Simulation summary

r2SCAN+U gives monoclinic Hg2VO4 (P21/c) a formation enthalpy of -1.42 eV atom⁻¹. In the lab, RbF (Fm-3m) shows a formation enthalpy of -549 kJ/mol, or -2.85 eV/atom (298 K). DFT-r2SCAN predicts that B1 rubidium fluoride has a formation enthalpy of -2.87 eV atom⁻¹. DFT-r2SCAN gives chalcopyrite magnesium germanium arsenide a formation enthalpy of -0.36 eV atom⁻¹. r2SCAN+rVV10 predicts that tetragonal LiHg2GaS4 (I-4) has a formation enthalpy of -0.69 eV atom⁻¹. DFT-r2SCAN gives rhombohedral PbMgO3 (R-3) a formation enthalpy of -1.77 eV atom⁻¹. DFT-r2SCAN predicts that hexagonal CaGaGe (P63/mmc) has a formation enthalpy of -0.62 eV atom⁻¹. DFT-HSE06 predicts that triclinic Mn3PaO6 (P1) has a formation enthalpy of -2.51 eV atom⁻¹. r2SCAN+rVV10 gives cubic Ag3MoTe4 (P-43m) a formation enthalpy of -0.01 eV atom⁻¹. In experiments on Fe3C (Pnma), the formation enthalpy is 25.1 kJ/mol (298 K). DFT-r2SCAN predicts that epsilon carbide (Fe3C) has a formation enthalpy of 0.15 eV atom⁻¹. DFT-r2SCAN predicts that C15 LaIr2 has a formation enthalpy of -0.78 eV atom⁻¹. DFT-r2SCAN gives CoZn (P4/mmm) a formation enthalpy of 0.01 eV atom⁻¹. r2SCAN+U gives monoclinic CoOF (cobalt oxyfluoride) (P21) a formation enthalpy of -1.58 eV atom⁻¹.